Simulation summary

DFT-LDA gives In1 O1 Sn3 (Pm3̄m) (-2% (001) biaxial strain) a N(E) within ~0.2 eV of E_F of 0.414 states/eV per atom and an avg. in-plane stress (+ = tension) of -2.843 GPa.